DFT results

According to DFT (PBEsol), Na2H4GaO4Cl (P4/nmm) has a static dielectric constant ε0 of 6.3.
At the DFT (PBEsol) level, yttrium oxide (Pbca) shows a static dielectric constant ε0 of 17.7. In experiments on Y2O3 (Ia-3), the static permittivity is 15 (approximate value).
According to DFT (PBEsol), MgIn2Se2Te2 (C2) (remark: doubtful) has a static dielectric constant ε0 of 11.4.
According to DFT (PBEsol), Zn2InPN4 (I-4) has a static dielectric constant ε0 of 11.3.